First-principles data

SrPt2B2C [I4/mmm] was studied in anisotropic Eliashberg theory in PBEsol, where its T_c obtained by solving the anisotropic Eliashberg equations equals 0.0 K.

cotunnite-type SnCl2 [Pnma, No. 62] was studied in an optimally tuned hybrid (PBE-based), where its tuned fraction of short-range exact exchange equals 34.5 % and its quadratic spread of the Wannier function used to tune the functional equals 1.85 Å².

Na2MgF4 [Pbam, No. 55] was studied in HSE, where its computed E_g equals 8.92 eV.

Within r2SCAN+D4, LuCuS2 [Pnma, No. 62] is found to have a m*_DOS,e of 1.60 m_e, a minimum energy separation to the next conduction band for states near the CBM of 0.00 eV, a minimum directional electron effective mass of 0.29 m_e, a maximum directional electron effective mass of 2.19 m_e, an energy separation to the next conduction band at the CBM of 0.25 eV and a hole DOS mass of 1.05 m_e.

AgI2O5F [Pc, No. 7] was studied in r²SCAN, where its net magnetic moment μ equals 0.00 μB/atom.

Within a learned potential, which relaxed it where DFT didn't, Zr5Sn [P-6m2, No. 187] is found to have a MLIP-relaxed volume of 22.47 Å³/atom, a ΔE_f (MLIP-only relaxation) of -0.136 eV per atom and an energy above the hull after geometry optimization with a machine-learning force field alone of 163 meV per atom.

Within r²SCAN, Tl4BS3I [Cc] is found to have a net magnetic moment μ of 0.00 μB/atom.

Hg2GeSe4 [I-4] was studied in r2SCAN+rVV10, where its conduction-band effective mass equals 0.10 m_e.

Si6B2As4O21 [P3] was studied in r2SCAN+rVV10, where its computed E_g equals 5.09 eV.

KTl2AlF6 [Fm-3m, No. 225] was studied in HSE, where its computed E_g equals 5.86 eV.

Within r2SCAN+rVV10, CsInSiF6 [F-43m, No. 216] is found to have a net magnetic moment μ of 0.00 μB/atom.

Within HSE, CsPd2Se3 [R-3m, No. 166] is found to have a computed direct band gap of 1.34 eV.